Calculated properties

Within HSEsol, a (100)-oriented surface of Pt4Si (P4/nmm) (slab thickness = 5.9 Å) (remark: doubtful: it includes the strain energy of another functional's geometry) is found to have a surface energy γ of 2.09 J m-2.
Within HSE06, a (001)-oriented surface of Ta5Ru6Ni (Immm) (slab thickness = 19.1 Å) (remark: doubtful: it includes the strain energy of another functional's geometry) is found to have a surface energy γ of 2.84 J m-2.
A (010)-oriented surface of Y6Bi3TeSe2 (C2/m) (slab thickness = 6.4 Å) was studied in PBEsol, where its surface energy γ equals 1.04 J m-2.
A (100)-oriented surface of In3GaP4 (I-42m) (slab thickness = 5.8 Å) was studied in LDA (remark: doubtful: it includes the strain energy of another functional's geometry), where its surface energy γ equals 0.98 J m-2.
Within HSEsol, a (11-20)-oriented surface of TiCuAl (P-6m2) (slab thickness = 10.5 Å) (remark: doubtful: it includes the strain energy of another functional's geometry) is found to have a surface energy γ of 2.12 J m-2.
A (100)-oriented surface of BeCdSn2As4 (I-4) (slab thickness = 11.6 Å) was studied in PBEsol, where its surface energy γ equals 0.74 J m-2.
Within HSE06, a (100)-oriented surface of MgPb2Sn2Se5 (Imm2) (slab thickness = 8.3 Å) is found to have a surface energy γ of 0.23 J m-2.
A (11-20)-oriented surface of SrAgIn2 (R-3m) (slab thickness = 4.7 Å) was studied in r2SCAN, where its surface energy γ equals 0.69 J m-2.
A (101)-oriented surface of RhCo2Ni2Al5 (P4/mmm) (slab thickness = 11.2 Å) was studied in PET-OMat-S (machine-learned potential), where its surface energy γ equals 2.37 J m-2.
Within MACE-MPA-0 (machine-learned potential), a (100)-oriented surface of Cr4Ru (I4/m) (slab thickness = 12.8 Å) is found to have a surface energy γ of 2.88 J m-2.
A (11-20)-oriented surface of Cd2Zn3S3Se2 (R3m) (slab thickness = 4.0 Å) was studied in HSE06, where its surface energy γ equals 0.26 J m-2.
Within HSE06, a (110)-oriented surface of TiAuCuIn (F-43m) (slab thickness = 6.8 Å) (remark: doubtful: it includes the strain energy of another functional's geometry) is found to have a surface energy γ of 1.31 J m-2.
Within PET-OMat-S (machine-learned potential), a (11-20)-oriented surface of Mn3N (P-6m2) (slab thickness = 3.8 Å) is found to have a surface energy γ of 2.81 J m-2.
The (100) surface of LaCuIn3 (I4mm) (9.0 Å film) was studied in GAM (remark: doubtful: it includes the strain energy of another functional's geometry), where its surface energy γ equals 0.70 J m-2.
Within HISS+SOC, a (110)-oriented surface of MgLa2N2 (I4/mmm) (slab thickness = 10.6 Å) (remark: doubtful: it includes the strain energy of another functional's geometry) is found to have a surface energy γ of 0.72 J m-2.
Within r2SCAN+rVV10, a (100)-oriented surface of MgNiP (P4/nmm) (slab thickness = 11.3 Å) is found to have a surface energy γ of 1.36 J m-2.